Simulation summary

DFT (PBE) predicts that rhombohedral Mg6AsP2Br3 (space group R32) has a hole eff. mass (directional harmonic avg.) of 0.551 m₀. PBE+D3(BJ) gives monoclinic Sn2TeS2Se (space group Cm) an E_f of -0.4 eV atom⁻¹. PET-OMat-S (machine-learned potential) predicts that monoclinic HfGeSi4N8 (space group Pm) (remark: doubtful: the cell and its end members may not have kept one structure) has an enthalpy of mixing ΔH_mix from the P21/m end members GeSi2N4 and HfSi2N4 of 35.22 meV/atom. PET-OMat-S+D3(BJ) (machine-learned potential) gives the (100) surface of Ga3PSb2 (space group Imm2) (4.2 Å film) a surface formation energy of 0.6 J m⁻².